Calculated properties

r2SCAN+D3(BJ) predicts that I₄SSeSr₄ in C2/m, #12 has a bulk modulus of 18 GPa.
PET-OMat-S (machine-learned potential) predicts that Hf3ZrBi2As2 in P3m1 has a bulk modulus of 103 GPa.
DFT-PBEsol gives C₂GaInSc₄Y₂ in I4/mmm, #139 (remark: doubtful: differences from other cells or methods may come from unequal k-meshes, smearings or other settings) a bulk modulus of 98 GPa.
MACE-MPA-0 (machine-learned potential) predicts that HfN₈Sc₆Ti₃ in Cm, #8 has a bulk modulus of 162 GPa.
DFT-r2SCAN gives SrIn2O4 in Fd-3m a bulk modulus of 129 GPa.
PET-OMAD-S (machine-learned potential) predicts that As₂Ga₆NP₂Sb in Pm, #6 has a bulk modulus of 73 GPa.
SevenNet-l3i5 (machine-learned potential) gives AuCoS₂ in P6₃/mmc, #194 a bulk modulus of 91 GPa.
optB88-vdW predicts that S₂Se₆TaW₃ in P6̄m2, #187 has a bulk modulus of 50 GPa.
DFT-r2SCAN predicts that RbKCu2H4 in F-43m (remark: doubtful: the cell's symmetry or starting geometry may have kept it from a lower structure) has a bulk modulus of 42 GPa.
DFT-PBEsol predicts that Be₃Cd₂Se₃Te₃Zn in P31m, #157 has a bulk modulus of 57 GPa.
PET-MAD-S 1.6 (machine-learned potential) gives MgPb2S3 in P-3m1 a bulk modulus of 61 GPa.
MACE-MPA-0 (machine-learned potential) gives GeYZr in I4/mmm, #139 a bulk modulus of 72 GPa.
PET-OMat-S (machine-learned potential) gives Cl₃Li₂Tl in Immm, #71 a bulk modulus of 24 GPa.
PET-OMat-S (machine-learned potential) predicts that GePbRb₂Se₄Sn in Cm, #8 has a bulk modulus of 19 GPa.
DFT-PBEsol predicts that Cs₂F₄H₂Si in C2/m, #12 has a bulk modulus of 20 GPa.
EAM (force field) predicts that AgAu₄Pt in Cmc2₁, #36 has a bulk modulus of 159 GPa.